DFT results

DFT (LDA) gives monoclinic SiSTe [P21/c] a V/N of 26.8 Å³/atom.

DFT (PBEsol) predicts that cubic CoIrHfSc [F-43m] has a density of states within about 0.4 eV of the Fermi energy of 0.615 states/eV per atom, a spin polarization near E_F of 6.35 % and a maximum local spin moment of 0.974 Bohr magnetons.

DFT (PBEsol) predicts that a neutral missing copper atom (V_Cu) in tetragonal Cu2NiMn [P4/mmm] (32-atom simulation cell) has a density of states within about 0.4 eV of the Fermi energy of 0.489 states/eV per atom, a spin polarization near E_F of -34.11 %, a total spin magnetic moment of the cell of 36.51 Bohr magnetons and a maximum local spin moment of 3.646 Bohr magnetons.

r2SCAN+D4 gives In6CPN [P-1] a density of states within about 0.4 eV of the Fermi energy of 0.220 states/eV per atom.

hybrid DFT (HSE06) predicts that neutral antisite silicon on the magnesium sublattice (Si_Mg) (site 2 of 2) in tetragonal YMg2Si2 [P4/mmm] (30-atom cell, chemical potentials of the pure elements) (remark: doubtful: it includes the strain energy of another functional's geometry) has a ΔE_f of 1.32 eV.

DFT (r2SCAN) gives a neutral chlorine interstitial (Cl_i) in monoclinic Bi2MnMgS4Cl2 [C2/m] (30-atom simulation cell) (remark: not the ground state) a total spin magnetic moment of the cell of 14 Bohr magnetons and a maximum local spin moment of 4.428 Bohr magnetons.

DFT (r2SCAN) predicts that a cobalt substitutional on phosphorus (Co_P) in chalcopyrite-type CuPN2 (1-in-8 replacement) has a lattice constant a of 4.454 Å, a c-axis lattice parameter of 7.816 Å, a mean distance between the dopant and its 4 nearest neighbours of 1.830 Å and a ΔV_atom/V_atom of 1.337 %.

hybrid DFT (HSE06) predicts that the (11-20) facet of rhombohedral Al2CuNi [R3m] (4.1 Å thick) has a calculated band-gap energy of 0.00 eV.

DFT (r2SCAN) gives monoclinic PdZrSrTe3 [P21/m] a shortest interatomic contact of 2.665 Å.

SCAN+rVV10 predicts that a gold substitutional on palladium (Au_Pd) (site 3 of 5) in cabriite (SnCuPd2) (12.5% Au substitution) has a density of states within about 0.4 eV of the Fermi energy of 0.443 states/eV per atom.

DFT (r2SCAN) gives a neutral missing iodine atom (V_I) in a sheet of TlAcI (24-atom simulation cell) (remark: doubtful) an E_vac − E_VBM of 3.71 eV.

DFT (r2SCAN) gives Se substituting for N (next to 1 Al, 2 Ga and 1 Sc) in ScGa2AlN4 [Amm2] (1 in 16) a lattice constant a of 3.276 Å, a lattice parameter b of 6.636 Å, a c-axis lattice parameter of 9.199 Å, a mean distance between the dopant and its 4 nearest neighbours of 2.406 Å and a ΔV_atom/V_atom of 5.066 %.

DFT (r2SCAN) predicts that cubic AlNiRuMg [F-43m] has a V/N of 13.2 Å³/atom.

DFT (LDA) gives rhombohedral Pt3MgO8 [R-3m] (remark: without LO-TO splitting) a maximum zone-center phonon frequency (no LO-TO splitting) of 627 cm⁻¹.

DFT (LDA) predicts that a mercury substitutional on aluminum (Hg_Al) (next to 6 Al and 6 Ti) in tetragonal Al2Ti [I41/amd] (1-in-16 replacement) (remark: doubtful: it includes the strain energy of another functional's geometry) has an energy of substitution of 0.10 eV.

DFT (r2SCAN) gives the (010) surface of Cu2I3 [Cc] (18.4 Å film) a surface energy σ of 0.15 J m-2.

DFT (PBEsol) predicts that tetragonal W2VGe3Si3 [I4mm] has a density of states within about 0.4 eV of the Fermi energy of 0.286 states/eV per atom.

hybrid DFT (HSE06) gives CsNaCd2Sb2 [P-3m1] a calculated band-gap energy of 0.33 eV.

MEAM (force field) gives the (110) surface of TiPt [P4/mmm] (13.8 Å film) a surface energy σ of 2.87 J m-2.

r2SCAN+SOC gives a niobium substitutional on palladium (Nb_Pd) in hexagonal PdTiGe [P-62m] (16.7% Nb substitution) a density of states within about 0.4 eV of the Fermi energy of 0.578 states/eV per atom.

DFT (LDA) gives the (100) facet of tetragonal Zn3Pd [I4/mmm] (3.7 Å thick) a work function φ of 4.58 eV.

DFT (r2SCAN) predicts that a neutral missing tantalum atom (V_Ta) (site 4 of 5) in tetragonal ordered Ta7W0.5Mo0.5 [P4/mmm] (32-atom cell, chemical potentials of the pure elements) has a ΔE_f of 3.38 eV.

DFT (PBEsol) predicts that tetragonal Mo4WSi3 [I4/mcm] (remark: without LO-TO splitting) has a maximum zone-center phonon frequency (no LO-TO splitting) of 470 cm⁻¹.

DFT (r2SCAN) predicts that a neutral phosphorus interstitial (P_i) in monoclinic Pd3SrP [C2/m] (30-atom cell, chemical potentials of the pure elements) has a ΔE_f of 0.99 eV.